Simulation summary

Pd4CaP2 (P42/mnm), La atom occupying a Ca lattice site (La_Ca), 1 out of 4 by PET-OMAD-S (machine-learned potential) -> substitution energy -0.81 eV
Cu2V(10-11) (P6/mmm), film 10.0 angstroms in thickness by r2SCAN -> distance between the film's outermost nuclei 8.552 Å
Zr2S3(11-20) (R-3), film 9.2 angstroms in thickness by PBEsol -> density of states within about 0.2 eV of the Fermi level 0.372 states/eV per atom
ScLa2Te2S2(100) (I4/mmm), film 4.8 angstroms in thickness by LDA -> density of states within about 0.2 eV of the Fermi level 0.676 states/eV per atom
Al2SbBi, (110)-oriented slab, roughly 9 angstroms thick by r2SCAN -> ionization energy 4.79 eV
Cr4SbSe8 (R-3m), neutral Se vacancy defect (Vac_Se) (3-fold site), vs. pure elements, 26 atoms/cell by PET-OMat-S (machine-learned potential) -> formation energy 1.12 eV
Zr3CaN4 (P63/mmc), Ti atom occupying a Zr lattice site (Ti_Zr) (site 2 of 2), 1 out of 18 by LDA (remark: doubtful: it includes the strain energy of another functional's geometry) -> substitution energy 0.55 eV
Ti3N (R-3c), Sn atom occupying a Ti lattice site (Sn_Ti), 1 out of 24 by N12 -> density of states within about 0.4 eV of the Fermi level 0.853 states/eV per atom
Sn4Pt2Mn(0001) (R-3m), film 9.1 angstroms in thickness by HSE06 -> density of states within about 0.2 eV of the Fermi level 0.388 states/eV per atom, spin polarisation near the Fermi level 28.30 %, largest spin moment on one atom 4.312 μB
Bi2AuY(100) (P4/nmm), film 9.2 angstroms in thickness by optB86b-vdW (remark: doubtful: it includes the strain energy of another functional's geometry) -> surface energy 0.86 J/m²
MoV2Ti(110) (F-43m), film 4.3 angstroms in thickness by r2SCAN -> surface energy 2.41 J/m²
InAl2N3 (Imm2) by TM -> volume 11.9 Å³ per atom